Simulation summary

zinc blende ZnS (space group F-43m, #216) | PBE | lattice parameter a 5.444 Å [experiment: a = 5.41 Å (cubic, 300 K)]
Mn3O4 (space group I41/amd) | HSE06 | lattice parameter a 5.745 Å | length of lattice vector c 9.525 Å [experiment: a = 8.14 Å (α, hausmannite, tetragonal, large F-centred cell, approximate, X-ray diffraction)]